* Cd4HgTe5 (space group I-4m2): DFT (PBEsol) bulk modulus 41 GPa
* intermetallic Sc₃Zn (space group I4/mmm): DFT (PBEsol) resistivity–mean free path product in the basal plane 11.81 10⁻¹⁶ Ω m², (ρλ)_c 9.413 10⁻¹⁶ Ω m²